DFT results

With r²SCAN, we obtain for KMoO2(AsO4) (Pnma) a magnitude of the Mo quadrupole coupling constant of 4.36 MHz, a highest-frequency Mo NQR line of 1.21 MHz, a principal EFG component Vzz at the As site of -5.68 ×10²¹ V/m², an EFG asymmetry parameter η at the As site of 0.56, a magnitude of the As quadrupole coupling constant of 42.7 MHz and a highest-frequency As NQR line of 22.5 MHz.
With r²SCAN, we obtain for Tl3BiSc2S6 (#12) a magnitude of the Sc quadrupole coupling constant of 2.56 MHz and a highest-frequency Sc NQR line of 0.541 MHz.
With r²SCAN+rVV10, we obtain for Sr4Bi2S (#64) a magnitude of the S quadrupole coupling constant of 6.11 MHz and a highest-frequency S NQR line of 3.16 MHz.
Calculations on FrK2VO4 (#121) with r²SCAN+U yield a magnitude of the O quadrupole coupling constant of 0.930 MHz and a highest-frequency O NQR line of 0.252 MHz.
With r²SCAN+rVV10, we obtain for K2TiI2Cl4 (I4/mmm) a magnitude of the Ti quadrupole coupling constant of 28.8 MHz, a highest-frequency Ti NQR line of 6.16 MHz, a principal EFG component Vzz at the I site of 28.5 ×10²¹ V/m², an EFG asymmetry parameter η at the I site of 0.00, a magnitude of the I quadrupole coupling constant of 474 MHz and a highest-frequency I NQR line of 142 MHz.
Calculations on CoNbTe2 (P3m1) with r²SCAN+rVV10 yield a magnitude of the Nb quadrupole coupling constant of 25.6 MHz and a highest-frequency Nb NQR line of 4.26 MHz.
Calculations on Hf2V3W (#166) with r²SCAN yield a magnitude of the V quadrupole coupling constant of 1.69 MHz, a highest-frequency V NQR line of 0.359 MHz, a principal EFG component Vzz at the W site of 31.0 ×10²¹ V/m² and an EFG asymmetry parameter η at the W site of 0.03.
With r²SCAN, we obtain for MgZr2Al3 (#166) a magnitude of the Zr quadrupole coupling constant of 5.47 MHz, a highest-frequency Zr NQR line of 1.64 MHz, a principal EFG component Vzz at the Al site of 0.80 ×10²¹ V/m², an EFG asymmetry parameter η at the Al site of 0.93, a magnitude of the Al quadrupole coupling constant of 2.83 MHz and a highest-frequency Al NQR line of 0.757 MHz.
Calculations on SrMg2Si2 (#139) with r²SCAN yield a magnitude of the Mg quadrupole coupling constant of 1.70 MHz, a highest-frequency Mg NQR line of 0.509 MHz, a principal EFG component Vzz at the Si site of 3.21 ×10²¹ V/m² and an EFG asymmetry parameter η at the Si site of 0.00.
With r²SCAN, we obtain for LaNiGa2 (#166) a magnitude of the Ga quadrupole coupling constant of 11.0 MHz and a highest-frequency Ga NQR line of 5.49 MHz.
With r²SCAN+rVV10, we obtain for K2Th2PuTe6 (#12) a magnitude of the Th quadrupole coupling constant of 131 MHz and a highest-frequency Th NQR line of 39.0 MHz.
With r²SCAN, we obtain for tantalum digermanide (TaGe2) (#139) a magnitude of the Ge quadrupole coupling constant of 3.46 MHz and a highest-frequency Ge NQR line of 0.577 MHz.
Calculations on PdCuIn4 (I422) with r²SCAN yield a magnitude of the Cu quadrupole coupling constant of 20.5 MHz, a highest-frequency Cu NQR line of 10.3 MHz, a principal EFG component Vzz at the In site of -8.05 ×10²¹ V/m², an EFG asymmetry parameter η at the In site of 0.03, a magnitude of the In quadrupole coupling constant of 150 MHz and a highest-frequency In NQR line of 25.0 MHz.
With r²SCAN, we obtain for Sr2CaPN (#123) a magnitude of the N quadrupole coupling constant of 0.208 MHz and a highest-frequency N NQR line of 0.156 MHz.
With r²SCAN+U, we obtain for Na2Cr(CO3)(SO4) (#11) a magnitude of the Cr quadrupole coupling constant of 16.4 MHz, a highest-frequency Cr NQR line of 8.86 MHz, a principal EFG component Vzz at the C site of 3.04 ×10²¹ V/m², an EFG asymmetry parameter η at the C site of 0.34, a principal EFG component Vzz at the S site of -2.16 ×10²¹ V/m² and an EFG asymmetry parameter η at the S site of 0.86.
With r²SCAN, we obtain for MgZrMo (P4/nmm) a magnitude of the Zr quadrupole coupling constant of 1.78 MHz, a highest-frequency Zr NQR line of 0.533 MHz, a principal EFG component Vzz at the Mo site of 1.68 ×10²¹ V/m², an EFG asymmetry parameter η at the Mo site of 0.00, a magnitude of the Mo quadrupole coupling constant of 0.893 MHz and a highest-frequency Mo NQR line of 0.268 MHz.
Calculations on Cs3SbS4·H2O (#14) with r²SCAN+rVV10 yield a magnitude of the O quadrupole coupling constant of 8.15 MHz and a highest-frequency O NQR line of 2.21 MHz.
With r²SCAN, we obtain for CaNi4B4 (#86) a magnitude of the Ni quadrupole coupling constant of 7.02 MHz, a highest-frequency Ni NQR line of 3.95 MHz, a principal EFG component Vzz at the B site of 1.36 ×10²¹ V/m², an EFG asymmetry parameter η at the B site of 0.20, a magnitude of the B quadrupole coupling constant of 1.33 MHz and a highest-frequency B NQR line of 0.670 MHz.
With r²SCAN+rVV10, we obtain for Lu3SCl7 (#156) a magnitude of the S quadrupole coupling constant of 0.250 MHz and a highest-frequency S NQR line of 0.125 MHz.
Calculations on MgTi2Se4 (C2/m) with r²SCAN yield a magnitude of the Ti quadrupole coupling constant of 17.3 MHz and a highest-frequency Ti NQR line of 3.70 MHz.
Calculations on Ca2Ni15Zn2 (#166) with r²SCAN yield a magnitude of the Zn quadrupole coupling constant of 13.0 MHz and a highest-frequency Zn NQR line of 3.90 MHz.
With r²SCAN, we obtain for Ba2MgAg4Ge3 (#115) a magnitude of the Mg quadrupole coupling constant of 5.93 MHz and a highest-frequency Mg NQR line of 1.78 MHz.
With r²SCAN, we obtain for CaAu2Bi (#38) a magnitude of the Bi quadrupole coupling constant of 198 MHz and a highest-frequency Bi NQR line of 30.6 MHz.
Calculations on Li2CaAt4 (#12) with r²SCAN+rVV10 yield a magnitude of the Ca quadrupole coupling constant of 0.523 MHz and a highest-frequency Ca NQR line of 0.112 MHz.